WC gives LuCuOS (Cmme, #67) an electron effective mass of 0.60 electron masses.
HSE06+D3(BJ) gives AlSbSiS (P3m1) an electron effective mass of 0.41 electron masses.
DFT-r2SCAN gives CuGa2AsS2 (I-4m2) an electron effective mass of 0.10 electron masses.
r²SCAN+rVV10+SOC predicts that Cu₂CdSiSeTe₃ (Cm, #8) (remark: doubtful) has an electron effective mass of 0.22 electron masses.
DFT-HSE06 gives Fr₂KSbH₂F₄ (I4/mmm, #139) an electron effective mass of 0.70 electron masses.
DFT-PBEsol predicts that Rb₃WO₃F₃ (R3, #146) has an electron effective mass of 2.55 electron masses.
HISS+SOC gives ordered Al₀.₂₅In₀.₇₅As₀.₂₅Sb₀.₇₅ (Pmm2, #25) an electron effective mass of 0.06 electron masses.
r²SCAN+SOC predicts that Ga₃AlNP₃ (Pmm2, #25) has an electron effective mass of 0.20 electron masses.
HSE06+D3(BJ) predicts that VOCl₂Br (C2/m, #12) has an electron effective mass of 2.03 electron masses.
HISS predicts that Ga₃Al₂BP₆ (P3m1, #156) has an electron effective mass of 0.24 electron masses.
DFT-r2SCAN gives Li₂Sr₂PBi (P6̄m2, #187) an electron effective mass of 0.41 electron masses.
DFT-r2SCAN predicts that Au₂MgSiO₄ (C2/m, #12) has an electron effective mass of 0.34 electron masses.
DFT-PBEsol gives MgSnSeO6 (P312) an electron effective mass of 0.32 electron masses.
AK13 predicts that TaIrSi (F4̄3m, #216) has an electron effective mass of 0.27 electron masses.
r²SCAN+D3(BJ) predicts that ordered MgSi₀.₅Ge₀.₅P₀.₅Sb₁.₅ (P1, #1) has an electron effective mass of 0.38 electron masses.
r²SCAN+rVV10 gives BeCd₃Se₂Te₂ (Pmm2, #25) an electron effective mass of 0.13 electron masses.
DFT-r2SCAN gives AgTlGeCl₆ (P312, #149) an electron effective mass of 1.18 electron masses.
rVV10 predicts that ordered Sn₀.₈₇₅Ge₀.₁₂₅AsSe (P2, #3) (remark: doubtful) has an electron effective mass of 0.34 electron masses.
rVV10 gives Lu2Sc2S4BrCl3 (Fmm2) an electron effective mass of 1.60 electron masses.
MVS gives CdTiN₂ (R3̄m, #166) an electron effective mass of 1.16 electron masses.
DFT-PBEsol predicts that Ag₃NbS₂Te₂ (Cmm2, #35) has an electron effective mass of 1.01 electron masses.
SCAN predicts that NaIrTe₂ (P6₃/mmc, #194) has an electron effective mass of 0.24 electron masses.
DFT-r2SCAN predicts that ordered MgPbS₀.₅Se₁.₅ (P3m1, #156) has an electron effective mass of 0.67 electron masses.
DFT-HSE06 predicts that ordered ZnGe₀.₅Si₀.₅As₂ (I4̄2m, #121) has an electron effective mass of 0.16 electron masses.
HISS gives IrAlF₆ (R3̄, #148) an electron effective mass of 2.28 electron masses.
SCAN+rVV10 predicts that SrGe₂BrCl₅ (Cm, #8) (remark: doubtful) has an electron effective mass of 0.80 electron masses.
DFT-r2SCAN gives Zn5CdTe6 (P31m) an electron effective mass of 0.11 electron masses.
DFT-PBEsol predicts that ordered CsAlSe₁.₅S₀.₅ (Pm, #6) has an electron effective mass of 0.32 electron masses.
optB86b-vdW gives Cd₃MoN₄ (Pmn2₁, #31) an electron effective mass of 1.18 electron masses.
r²SCAN-L gives ordered In₀.₇₅Ga₀.₂₅Se₀.₇₅S₀.₂₅ (Cm, #8) an electron effective mass of 0.14 electron masses.
DFT-r2SCAN predicts that Li₂GaRhO₄ (P2/m, #10) has an electron effective mass of 1.06 electron masses.
AM05 gives Na₂LaO₆I (R3̄, #148) an electron effective mass of 0.83 electron masses.